First-principles data

Task: estimate the PBEsol result for the (001) facet of rock-salt scandium nitride (thickness t = 6.7 Å).
Answer: mean nearest-neighbour distance 2.179 Å, distance between the top and bottom atomic planes of the slab 4.373 Å and shortest interatomic contact 2.172 Å

Q: What does PBEsol give for the (110) surface of Hf2RuNi in P4/mmm (8.9 Å film)?
A: The mean nearest-neighbour distance is 2.599 Å, the distance between the top and bottom atomic planes of the slab is 6.883 Å and the shortest interatomic contact is 2.550 Å.

Q: What does PBE+D3(BJ) give for a sheet of Mo2SeS3 in Cm (1 ML)?
A: The mean nearest-neighbour distance is 2.421 Å, the vertical distance between the top and bottom atoms is 3.469 Å, the cell length a is 6.363 Å and the lattice constant b is 11.02 Å.

Q: What does PBEsol give for the (101) facet of CuAl2-type Zr2Fe (thickness t = 4.2 Å)?
A: The mean nearest-neighbour distance is 2.427 Å, the distance between the top and bottom atomic planes of the slab is 2.595 Å and the shortest interatomic contact is 2.370 Å.

Q: What does PBEsol give for the (110) surface of MoReS2Te2 in Imm2 (5.0 Å film)?
A: The mean nearest-neighbour distance is 2.452 Å, the distance between the top and bottom atomic planes of the slab is 3.722 Å and the shortest interatomic contact is 2.297 Å.

Q: What does PBEsol give for the (100) facet of PtPdGe2 in Pmn2_1 (thickness t = 7.3 Å)?
A: The mean nearest-neighbour distance is 2.461 Å, the distance between the top and bottom atomic planes of the slab is 5.567 Å and the shortest interatomic contact is 2.428 Å.

Task: estimate the rev-vdW-DF2 result for a sheet of PbGeCTe in P3m1 (thickness of 3 layers).
Answer: mean nearest-neighbour distance 2.294 Å, vertical distance between the top and bottom atoms 24.01 Å and mean spacing of neighbouring layers 9.142 Å

Task: estimate the PBE result for the (101) facet of cupric oxide in P4_2/mmc (thickness t = 10.3 Å).
Answer: mean nearest-neighbour distance 1.899 Å, distance between the top and bottom atomic planes of the slab 8.765 Å and shortest interatomic contact 1.846 Å

Q: What does LDA give for the (11-20) facet of InBP2 in R3m (thickness t = 5.4 Å)?
A: The mean nearest-neighbour distance is 2.058 Å, the distance between the top and bottom atomic planes of the slab is 4.295 Å and the shortest interatomic contact is 1.892 Å.

Task: estimate the PBEsol result for the (010) facet of In2BrI in Amm2 (thickness t = 9.3 Å).
Answer: mean nearest-neighbour distance 3.029 Å, distance between the top and bottom atomic planes of the slab 7.579 Å and shortest interatomic contact 2.849 Å

Q: What does LDA give for the (100) surface of ZrO2 in Pca21 (10.4 Å film)?
A: The mean nearest-neighbour distance is 2.022 Å, the distance between the top and bottom atomic planes of the slab is 9.696 Å and the shortest interatomic contact is 2.013 Å.

Task: estimate the PBEsol result for the (11-20) facet of CuPt-type InAlP2 (thickness t = 8.0 Å).
Answer: mean nearest-neighbour distance 2.388 Å, distance between the top and bottom atomic planes of the slab 6.761 Å and shortest interatomic contact 2.334 Å

Task: estimate the PBEsol result for the (010) surface of ZrSiN2F2 in Fdd2 (9.8 Å film).
Answer: mean nearest-neighbour distance 1.747 Å, distance between the top and bottom atomic planes of the slab 10.01 Å and shortest interatomic contact 1.633 Å

Q: What does PBEsol give for the (10-10) surface of BaCa2F6 in P-3m1 (3.5 Å film)?
A: The mean nearest-neighbour distance is 2.226 Å, the distance between the top and bottom atomic planes of the slab is 2.642 Å and the shortest interatomic contact is 2.123 Å.

Q: What does PBEsol give for the (010) facet of ZrTiS4 in P2_1/m (thickness t = 5.5 Å)?
A: The mean nearest-neighbour distance is 2.332 Å, the distance between the top and bottom atomic planes of the slab is 6.475 Å and the shortest interatomic contact is 2.208 Å.

Task: estimate the PBEsol result for the (11-20) surface of rhombohedral LaGaO3 in R-3c (5.5 Å film).
Answer: mean nearest-neighbour distance 1.999 Å, distance between the top and bottom atomic planes of the slab 4.675 Å and shortest interatomic contact 1.864 Å